First-principles data

Q: What does r2SCAN-D4/SMD//B3LYP-D4 give for the aqueous cleavage of the Si-N bond of Si(OH)3-NHSiH3 (a cluster model of silicon nitride) by acid hydrolysis with H3O⁺ (6 further explicit waters, etchant at 1 mol/L, associative path) (remark: this method missed its lab check; ωB97M-V's Si-N barriers are far below those from measured etch rates)?
A: The Gibbs energy of activation at 25 °C taken as the largest increase from the reactants or any preceding minimum is 35.2 kJ/mol and the log10 of the reaction rate per bond in 1/s from the Eyring equation at 25 °C with 1 M etchant is 6.6.